{"compound": "reaction Mo((CH3)3CN)(N(CH3)2)* → Mo((CH3)3CN)* + N(CH3)2* on Mo(321)", "method": "harmonic transition-state theory on RPBE//rev-vdW-DF2", "remark": "a ligand is bound by another atom than usual", "log₁₀ of the forward rate constant kf (s⁻¹) at 200 °C": 3.9, "log₁₀ of the forward rate constant kf (s⁻¹) at 300 °C": 5.6, "log₁₀ of the forward rate constant kf (s⁻¹) at 400 °C": 6.8}
{"compound": "CCHC(C)CH(C)O* → CCHC(C)CHC* + O* on Ru(10-11)", "method": "harmonic transition-state theory on rev-vdW-DF2", "remark": "this method missed its lab check on barriers", "log₁₀ of the forward rate constant kf (s⁻¹) at 200 °C": 10.8, "log₁₀ of the forward rate constant kf (s⁻¹) at 300 °C": 11.2, "log₁₀ of the forward rate constant kf (s⁻¹) at 400 °C": 11.5, "300 °C reverse rate constant per site at unit coverages, log10(k/s⁻¹)": -3.8}
{"compound": "CH2C* → CHC* + H* on Rh(211)", "method": "harmonic transition-state theory on rev-vdW-DF2", "remark": "this method missed its lab check on barriers", "log₁₀ of the forward rate constant kf (s⁻¹) at 200 °C": 10.9, "log₁₀ of the forward rate constant kf (s⁻¹) at 300 °C": 11.2, "log₁₀ of the forward rate constant kf (s⁻¹) at 400 °C": 11.5, "300 °C reverse rate constant per site at unit coverages, log10(k/s⁻¹)": 6.0}